{"formula": "BaAgPO4", "sg": "P-421m", "xc": "PBEsol", "theoretical Eg [eV]": 1.79}
{"formula": "rhombohedral TiSiC2", "sg": "R3m", "xc": "PBEsol", "elastic stiffness constant C33 [GPa]": 372.1, "elastic stiffness constant C44 [GPa]": 23.99, "ν_VRH": 0.347}
{"formula": "CaPt2AlSi", "sg": "P4/nmm", "xc": "PET-MAD-S 1.6 (machine-learned potential)", "Voigt–Reuss–Hill shear modulus [GPa]": 27.14, "modulus of elasticity (Hill average) [GPa]": 75.18, "elastic stiffness constant C11 [GPa]": 150.6, "elastic stiffness constant C12 [GPa]": 62.22, "elastic stiffness constant C13 [GPa]": 105.3, "elastic stiffness constant C33 [GPa]": 158.7}
{"formula": "trigonal YSc4AlN6", "sg": "P3m1", "xc": "MACE-MPA-0 (machine-learned potential)", "enthalpy of formation [eV per atom]": -1.73}
{"formula": "rhombohedral NaRb2Ag3BiSb", "sg": "R3m", "xc": "DD-RSH-CAM", "theoretical minimum direct band gap [eV]": 1.672}
{"formula": "hexagonal HfTiGe", "sg": "P-62m", "case": "-1% uniaxial strain parallel to [11-20]", "xc": "r²SCAN", "lattice parameter a [Å]": 7.035, "c-axis lattice parameter [Å]": 3.706, "D_calc [g/cm3]": 9.430, "avg. NN distance rNN [Å]": 2.666, "shortest Ti–neighbor distance in the first coordination shell [Å]": 2.544, "distance from Ti to its farthest first-shell neighbor [Å]": 2.692}
{"formula": "NaLa2TaO6", "sg": "P21/c", "xc": "HSE06", "lattice parameter a [Å]": 5.682, "lattice parameter b [Å]": 5.973, "c-axis lattice parameter [Å]": 9.900, "D_calc [g/cm3]": 6.897, "avg. NN distance rNN [Å]": 2.097, "conventional-cell β [degrees]": 124.1}
{"formula": "monoclinic C2F6Se", "sg": "P21/m", "case": "under 1.5 GPa pressure", "xc": "r2SCAN0", "theoretical Eg [eV]": 5.37}
{"formula": "A15 Mo3Pt", "xc": "r²SCAN", "mean density of states in a window of roughly ±0.2 eV centred on EF [states/eV per atom]": 1.027}
{"formula": "tetragonal MnCu5Sb", "sg": "P4/mmm", "xc": "r²SCAN", "cell volume per atom [A^3/atom]": 14.5}
{"formula": "CdAg3", "sg": "P63/mmc", "case": "+1.5% biaxial strain in the (0001) plane", "xc": "HSE06", "theoretical Eg [eV]": 0.00}
{"formula": "rhombohedral La2Mn17", "sg": "R-3m", "xc": "PET-OMat-S (machine-learned potential)", "elastic stiffness constant C44 [GPa]": 62.04, "ν_VRH": 0.263, "longitudinal sound speed in the polycrystalline material [km/s]": 4.945, "isotropic aggregate VS [km/s]": 2.806, "Debye temperature from elastic wave velocities [K]": 388.6}
{"formula": "Au4In4TeSe7", "sg": "Pm", "xc": "revPBE0", "theoretical Eg [eV]": 2.92}
{"formula": "cubic TaCoNiTi", "sg": "F-43m", "xc": "LDA", "mean density of states in a window of roughly ±0.2 eV centred on EF [states/eV per atom]": 1.294, "avg. Fermi velocity vF [10⁵ m/s]": 3.079, "highest spin magnetic moment among all atomic sites [μB]": 0.000}
{"formula": "rhombohedral GaBiS2", "sg": "R-3m", "xc": "r²SCAN", "enthalpy of formation [eV per atom]": -0.32}
{"formula": "LaZrAs2", "sg": "R-3m", "xc": "SevenNet-l3i5 (machine-learned potential)", "enthalpy of formation [eV per atom]": -1.35}
{"formula": "monoclinic RuInO4", "sg": "P21/c", "xc": "vdW-DF-cx", "mean density of states in a window of roughly ±0.4 eV centred on EF [states/eV per atom]": 0.638, "degree of spin polarisation around EF [%]": -3.97, "highest spin magnetic moment among all atomic sites [μB]": 0.631}
{"formula": "rhombohedral V3RuNi3Si5", "sg": "R3m", "xc": "PBEsol+DMFT", "maximum PM-phase persistent d-shell moment [μB]": 0.628, "largest unscreened (instantaneous) d-shell local moment [μB]": 2.019, "ratio of the quasiparticle effective mass to the band mass": 1.473}
{"formula": "tetragonal TiCu2Al", "sg": "P4/mmm", "xc": "PET-OMat-S (machine-learned potential)", "remark": "without LO-TO splitting", "highest-frequency Γ mode without LO–TO splitting [1/cm]": 277}
{"formula": "orthorhombic In5As2Sb3", "sg": "Imm2", "xc": "PET-OMAD-S (machine-learned potential)", "Voigt–Reuss–Hill shear modulus [GPa]": 21.94, "modulus of elasticity (Hill average) [GPa]": 56.87, "ν_VRH": 0.296, "theoretical Vickers hardness (Hv, empirical model) [GPa]": 3.313, "longitudinal sound speed in the polycrystalline material [km/s]": 3.655, "isotropic aggregate VS [km/s]": 1.968}
{"formula": "rhombohedral CaSbO3", "sg": "R-3", "case": "under +1.5% shear between [11-20] and [0001]", "xc": "PBE0", "theoretical Eg [eV]": 3.25}
{"formula": "InAlTe2", "sg": "R-3m", "xc": "r²SCAN", "remark": "doubtful: two programs disagree under PBEsol", "c-axis lattice parameter [Å]": 23.25}
{"formula": "orthorhombic Ir5Co", "sg": "Amm2", "case": "moments aligned ↑↑↓↓", "xc": "OFR2", "total magnetic moment per atom [μ_B/atom]": 0.00}
{"formula": "triclinic Ag2Zn2AlGaSe6", "sg": "P1", "xc": "HISS", "theoretical minimum direct band gap [eV]": 1.766, "reciprocal of the direction-averaged inverse hole effective mass [m_0]": 0.818}